Calculated properties

With r²SCAN+rVV10, we obtain for an F atom (bonded to C; one of 4 alike) of intact adsorbed hexafluoroacetylacetone (enol) on clean (101̄0) surface of AlN (coverage = 1.08/nm2) (remark: at best metastable, as a reacted form is lower) a bond length d(F-C) of 1.31 Å and a height above the topmost non-hydrogen atom of the adsorbate-free surface of 3.7 Å.
With r²SCAN+rVV10, we obtain for an F atom (in CF; bonded to C) of reacted CF2 (split into CF (on Si and Ti) and F (on Ti)) on bare C54-TiSi2(001) (coverage 0.64 per nm²) (remark: the thin slab distorts; the surface is metastable, as it has a lower form; other products may be lower) a bond length d(F-C) of 1.40 Å and a height above the topmost non-hydrogen atom of the adsorbate-free surface of 2.3 Å.